Computed values

CsFeMo2O8 [P-3m1], neutral Mo vacancy, 36-atom cell / PBEsol (remark: not the ground state; doubtful) / cell spin magnetic moment: 15 μ_B
Ag6SbAsO8 [P23] / vdW-DF3-opt1 (remark: doubtful: the cell and its end members may not have kept one structure) / mixing enthalpy with respect to P-43n Ag3AsO4 and P-43n Ag3SbO4: 4.319 meV/atom
NaRbS (100) surface [#129], 11.6 Å thick film / WC / VBM depth below vacuum: 3.66 eV
GaIn3ScN5 [#44] / PBEsol / wavenumber of the lowest-lying optical phonon at the Brillouin zone centre (negative if imaginary): 75.37 1/cm